First-principles data

tetragonal Ag1 As1 Cu2 Te4 (space group No. 121) / optB88-vdW / N(E) within ~0.2 eV of E_F: 0.291 states/eV per atom
tetragonal Ga2 N1 P1 (space group No. 123) / DFT (r2SCAN) / N(E) within ~0.2 eV of E_F: 0.397 states/eV per atom / average Fermi velocity: 5.365 10⁵ m/s
YNiC2 (space group Amm2) / DFT (r2SCAN) / N(E) within ~0.2 eV of E_F: 0.280 states/eV per atom / average Fermi velocity: 3.902 10⁵ m/s
CoAu2CuSn2 (space group Immm), -1.5% uniaxial strain along [100] / hybrid DFT (HSE06) (remark: not the ground state) / N(E) within ~0.2 eV of E_F: 0.305 states/eV per atom / degree of spin polarisation around E_F: -14.95 % / highest spin magnetic moment among all atomic sites: 2.038 Bohr magnetons
hcp Cd, under uniaxial strain of -2.25% in the [11-20] direction / rSCAN / N(E) within ~0.2 eV of E_F: 0.227 states/eV per atom / applied uniaxial stress (σ > 0 for tension): -0.257 GPa
tetragonal Mg1 Zr2 (space group No. 139), lattice parameters set to Zr2Cd values / DFT (PBEsol) / N(E) within ~0.2 eV of E_F: 0.889 states/eV per atom / average Fermi velocity: 3.202 10⁵ m/s / Drude ħω_p (rms average over x, y and z): 3.940 eV / Drude plasma frequency for light polarized in the basal plane: 4.187 eV / ħω_p,c: 3.393 eV / bulk resistivity × MFP, directional mean: 13.88 10⁻¹⁶ Ω m²
hexagonal Ag1 Al1 Y1 (space group No. 189) / DFT (PBEsol) / N(E) within ~0.2 eV of E_F: 0.613 states/eV per atom / Voigt–Reuss–Hill shear modulus: 37.17 GPa / E_Hill: 97.56 GPa / second-order elastic constant C11: 127.7 GPa / second-order elastic constant C12: 56.58 GPa / second-order elastic constant C13: 74.92 GPa
rhombohedral C2 Ge2 Si5 Sn1 (space group No. 160) / r2SCAN+SOC / N(E) within ~0.2 eV of E_F: 0.205 states/eV per atom
rhombohedral Ni1 Pd1 Sn4 (space group No. 166), lattice parameters set to CoNiSn4 values / DFT-LDA / N(E) within ~0.2 eV of E_F: 0.367 states/eV per atom
cubic Co4 Mo1 Ta1 (space group No. 216) / PBEsol+SOC / N(E) within ~0.2 eV of E_F: 1.726 states/eV per atom
tetragonal Ni1 Si1 Sn2 Sr1 (space group No. 107) / optB86b-vdW / N(E) within ~0.2 eV of E_F: 0.313 states/eV per atom
trigonal Ca1 La2 Se3 (space group No. 164) / DFT (PBEsol) / N(E) within ~0.2 eV of E_F: 0.461 states/eV per atom / Voigt–Reuss–Hill shear modulus: 34.52 GPa / E_Hill: 88.11 GPa / second-order elastic constant C11: 108.0 GPa / second-order elastic constant C12: 35.63 GPa / second-order elastic constant C13: 52.31 GPa
monoclinic ordered Zr0.5Ti0.5Te2 (space group No. 10), under uniaxial strain of -3% in the [001] direction / HSE06+D3(BJ) (remark: doubtful) / N(E) within ~0.2 eV of E_F: 0.242 states/eV per atom
orthorhombic C3 Ti1 Zr2 (space group No. 71) / hybrid DFT (HSE06) / N(E) within ~0.2 eV of E_F: 0.104 states/eV per atom
CuIn2 (space group I4/mcm), on the lattice of AuIn2 / DFT (PBEsol) / N(E) within ~0.2 eV of E_F: 0.399 states/eV per atom
trigonal As2 Cd1 Cu2 Sr1 (space group No. 164) / optB86b-vdW+U / N(E) within ~0.2 eV of E_F: 0.132 states/eV per atom